First-principles data

| compound | case | theory | remark | result |
|---|---|---|---|---|
| indium gallium oxide (amorphous, 1 In per 2 Ga) | Ga atom (bonded to 4 O at 1.84 to 1.92 Å), defect-free, quenched sample 3 | HSE06 on r2SCAN geometries | such values missed their lab check; a learned potential made the glass | NQCC C_Q for Ga-71 -15.3 MHz |
| bilayer of H-WSeTe (Se-W-Te from the bottom) on H-WSeTe (Te-W-Se from the bottom) in AbA BcB stacking | sites lettered from the bottom, anions in capitals | DFT-LDA | not checked against measurements | VBM relative to the vacuum level above -4.296 eV; conduction-band minimum (CBM) measured from the upper-surface vacuum level -3.614 eV |
| gaseous WO2(NEt2)2 | name: bis(diethylamido)dioxotungsten | binary-encounter-Bethe (BEB) theory on G0W0 levels//ωB97X-D3(BJ) | not checked against measurements | 70 eV total electron ionisation (EI) cross-section 35.8 Å²; 100 eV total electron ionisation (EI) cross-section 35.2 Å²; 200 eV total electron ionisation (EI) cross-section 28.3 Å²; 500 eV total electron ionisation (EI) cross-section 16.8 Å²; 1000 eV total electron ionisation (EI) cross-section 10.2 Å² |
| Ge(110), each top Ge atom capped by one H, after adsorption of 1.5 H nm⁻² | 1.36 nm² cell | r2SCAN+rVV10 | a rebuilt layer, which a real surface needn't reach | mean net atomic charge (Bader) of added H with 1 Ge neighbors -0.33 e; mean H-Ge bond length for added H bonded to 1 Ge 1.538 angstrom |